Simulation summary

Y6ZnSe5 (space group C2/m), (010) surface, 6.1 Å film by r²SCAN+SOC (remark: doubtful: it includes the strain energy of another functional's geometry) => surface energy per unit area 0.96 J m-2
intermetallic Ag3CuAl3 (space group I4mm, #107), (110) face, 10.5 Å slab by SG4 (remark: doubtful: it includes the strain energy of another functional's geometry) => surface energy per unit area 1.13 J m-2
HfNi4P2 (space group P42/mnm), (001) surface, 7.1 Å film by PBEsol => surface energy per unit area 2.26 J m-2
intermetallic Hf6FeNi (space group I4/mmm, #139), (100) face, 11.2 Å slab by r2SCAN => surface energy per unit area 1.79 J m-2
intermetallic Ti3Al (space group P6_3/mmc, #194), (10-10) face, 14.8 Å slab by EAM (force field) => surface energy per unit area 1.36 J m-2
cesium gold manganese bromide (Cs2AuMnBr6) (space group I4/mmm, #139), (100) face, 11.6 Å slab by HISS (remark: doubtful: it includes the strain energy of another functional's geometry) => surface energy per unit area 0.09 J m-2
Ca4AgCuN2 (space group Amm2), (010) surface, 8.8 Å film by optB88-vdW (remark: doubtful: it includes the strain energy of another functional's geometry) => surface energy per unit area 1.20 J m-2
YCo2Ge2 (space group I4/mmm), (100) surface, 7.8 Å film by PBEsol => surface energy per unit area 2.00 J m-2
intermetallic LaCuIn (space group P-62m, #189), (10-10) face, 19.3 Å slab by HSE06 (remark: doubtful: it includes the strain energy of another functional's geometry) => surface energy per unit area 1.10 J m-2
WSi2C3 (space group Imm2, #44), (010) face, 19.1 Å slab by BLYP (remark: doubtful: it includes the strain energy of another functional's geometry) => surface energy per unit area 1.40 J m-2
intermetallic Au4Ag5 (space group I4/mmm, #139), (110) face, 18.3 Å slab by WC (remark: doubtful: it includes the strain energy of another functional's geometry) => surface energy per unit area 1.14 J m-2
intermetallic IrNi4Zn5 (space group P4/mmm, #123), (110) face, 4.1 Å slab by BEEF-vdW (remark: doubtful: it includes the strain energy of another functional's geometry) => surface energy per unit area 1.33 J m-2
intermetallic TaCo5 (space group Cmmm, #65), (100) face, 3.6 Å slab by LDA (remark: doubtful: it includes the strain energy of another functional's geometry) => surface energy per unit area 3.58 J m-2
Nb7Fe6 (space group R-3m), (10-11) surface, 4.2 Å film by r2SCAN => surface energy per unit area 2.67 J m-2
yttrium rhodium aluminum germanide (YRhAl4Ge2) (space group R-3m, #166), (11-20) face, 6.1 Å slab by optB88-vdW (remark: doubtful: it includes the strain energy of another functional's geometry) => surface energy per unit area 1.34 J m-2
In2GaNSb2 (space group P3m1, #156), (11-20) face, 4.1 Å slab by r²SCAN+D3(BJ)+SOC (remark: doubtful: it includes the strain energy of another functional's geometry) => surface energy per unit area 0.31 J m-2
ordered ZrIn0.5Al0.5 (space group I-4m2, #119), (100) face, 10.4 Å slab by TM (remark: doubtful: it includes the strain energy of another functional's geometry) => surface energy per unit area 1.91 J m-2
intermetallic Ag2CuSn (space group Pmmn, #59), (100) face, 6.9 Å slab by PBEsol => surface energy per unit area 0.85 J m-2
intermetallic La3AuAg3 (space group Imm2, #44), (100) face, 9.3 Å slab by vdW-DF-cx (remark: doubtful: it includes the strain energy of another functional's geometry) => surface energy per unit area 1.22 J m-2
intermetallic W6Ag (space group R-3, #148), (11-20) face, 11.9 Å slab by PET-OMAD-S (machine-learned potential) => surface energy per unit area 3.99 J m-2
tin platinum oxide (SnPtO4) (space group Cmmm, #65), (010) face, 9.9 Å slab by r²SCAN+D3(BJ)-ATM => surface energy per unit area 1.46 J m-2
intermetallic BaAu3Bi3 (space group P6_3/m, #176), (0001) face, 12.0 Å slab by r2SCAN (remark: doubtful: it includes the strain energy of another functional's geometry) => surface energy per unit area 0.41 J m-2
Cs2CuAuI6 (space group I4/mmm), (100) surface, 16.1 Å film by r²SCAN+D4 (remark: doubtful: it includes the strain energy of another functional's geometry) => surface energy per unit area 0.14 J m-2
intermetallic Sc3PtNi2 (space group P4/mmm, #123), (110) face, 9.0 Å slab by BEEF-vdW (remark: doubtful: it includes the strain energy of another functional's geometry) => surface energy per unit area 1.28 J m-2